DFT results

ReSb₇Te₁₆F₄₈ (P1) | r2SCAN+rVV10 | cell volume per atom: 18.4 A^3/atom